Calculated properties

tetragonal HfPtAg (P4/nmm) by DFT-r2SCAN => interband ε<sub>2</sub> at 0.5 eV 17, interband ε<sub>2</sub> at 0.75 eV 12, interband ε<sub>2</sub> at 1 eV 7.1, interband ε<sub>2</sub> at 1.25 eV 10, interband ε<sub>2</sub> at 1.5 eV 16, interband ε<sub>2</sub> at 2 eV 13
triclinic Bi<sub>4</sub>MnFe<sub>3</sub>O<sub>12</sub> (P1) by r²SCAN+U => distance between the nearest manganese and oxygen atoms 1.91 Å, distance between the nearest iron and oxygen atoms 1.93 Å, distance between the nearest bismuth and oxygen atoms 2.22 Å
tetragonal Fe<sub>3</sub>Co<sub>4</sub>Ge (P4/mmm) by DFT-r2SCAN => interband ε<sub>2</sub> at 0.5 eV 30, interband ε<sub>2</sub> at 0.75 eV 17, interband ε<sub>2</sub> at 1 eV 14, interband ε<sub>2</sub> at 1.25 eV 23, interband ε<sub>2</sub> at 1.5 eV 21, interband ε<sub>2</sub> at 2 eV 26
tetragonal HfCuGaGe (P4/nmm) by DFT-r2SCAN => magnitude of e²qQ/h at the Cu site 0.827 MHz, maximum copper nuclear quadrupole resonance (NQR) frequency 0.414 MHz, electric field gradient (EFG) V<sub>zz</sub> at gallium nuclei -3.68 ×10²¹ V/m², asymmetry parameter of the electric field gradient at Ga 0.00, magnitude of e²qQ/h at the Ga site 15.2 MHz, maximum gallium nuclear quadrupole resonance (NQR) frequency 7.61 MHz
tetragonal Ta<sub>4</sub>W<sub>3</sub> (I4/mmm) by DFT-r2SCAN => 11 component of the elastic stiffness tensor in Voigt notation 361 GPa, 12 component of the elastic stiffness tensor in Voigt notation 198 GPa, 13 component of the elastic stiffness tensor in Voigt notation 183 GPa, 33 component of the elastic stiffness tensor in Voigt notation 343 GPa, 44 component of the elastic stiffness tensor in Voigt notation 71.3 GPa, 66 component of the elastic stiffness tensor in Voigt notation 71.6 GPa
Br8Hg2W (P-1) by r²SCAN+rVV10 => average QTAIM atomic volume of Hg 25.9 Å³, average QTAIM atomic volume of W 13.8 Å³, average QTAIM atomic volume of Br 33.0 Å³
orthorhombic La<sub>2</sub>RhPtSi<sub>4</sub> (Amm2) by DFT-r2SCAN => plasma frequency 3.32 eV, rms band velocity at the Fermi level 4.28 ×10⁵ m/s, resistivity–mean free path product (ρλ) 21.3 ×10⁻¹⁶ Ω m², minimum plasma frequency 2.80 eV, max. plasma freq. 3.58 eV, electrical resistivity times electron mean free path (ρ·λ) for transport along the best axis 17.8 ×10⁻¹⁶ Ω m²
Zr3AgN (Pm-3m) by DFT-r2SCAN => reflectance dip wavelength 580 nm, reflectance at the dip 46 %
orthorhombic PdPtSb (Pnma) by DFT-r2SCAN => spectral reflectance R(λ) at 450 nm 45 %, spectral reflectance R(λ) at 550 nm 49 %, spectral reflectance R(λ) at 633 nm 52 %, spectral reflectance R(λ) at 650 nm 53 %
cubic La<sub>4</sub>Si<sub>3</sub> (I-43d) by DFT-r2SCAN => spectral reflectance R(λ) at 450 nm 45 %, spectral reflectance R(λ) at 550 nm 46 %, spectral reflectance R(λ) at 633 nm 44 %, spectral reflectance R(λ) at 650 nm 44 %
Ba5Sb2O2 (P4/mmm) by r²SCAN+rVV10 => 11 component of the elastic stiffness tensor in Voigt notation 61.2 GPa, 12 component of the elastic stiffness tensor in Voigt notation 48.5 GPa, 13 component of the elastic stiffness tensor in Voigt notation 22.6 GPa, 33 component of the elastic stiffness tensor in Voigt notation 71.8 GPa, 44 component of the elastic stiffness tensor in Voigt notation 17.1 GPa, 66 component of the elastic stiffness tensor in Voigt notation 31.8 GPa
Y(TeO3)Br (Pnma) by DFT-r2SCAN => average Y Bader charge 2.28 e, average Te Bader charge 2.37 e, average Br Bader charge -0.74 e, average O Bader charge -1.30 e
Ba2Ga (Pnma) by DFT-r2SCAN => Ba 5d projected DOS at the Fermi level (states/eV per Ba atom) 0.68, Ga 4s projected DOS at the Fermi level (states/eV per Ga atom) 0.019, Ga 4p projected DOS at the Fermi level (states/eV per Ga atom) 1.61
tetragonal Zr<sub>2</sub>FeAu (P4/mmm) by DFT-r2SCAN => absolute local spin moment on Zr including SOC 0.39 μ_B, absolute local spin moment on Fe including SOC 2.12 μ_B
BaPdZnGe2 (I-4m2) by DFT-r2SCAN => formation enthalpy -0.56 eV atom⁻¹
hexagonal V<sub>4</sub>AlC<sub>2</sub>S (P-6m2) by DFT-r2SCAN => per-atom electron population of the occupied V(3d) states 3.9, normalized first moment of the occupied V 3d projected density of states about E<sub>F</sub> -2.95 eV, per-atom electron population of the occupied Al(3p) states 2.3, normalized first moment of the occupied Al 3p projected density of states about E<sub>F</sub> -3.31 eV, per-atom electron population of the occupied C(2p) states 3.3, normalized first moment of the occupied C 2p projected density of states about E<sub>F</sub> -4.73 eV